## CuAu-ordered GaP0.5As0.5, +2% (100) biaxial strain, out-of-plane dimension fixed
DFT-PBEsol results
strain energy per atom: 8.687 meV/atom
average in-plane normal stress (+ tensile, − compressive): 3.442 GPa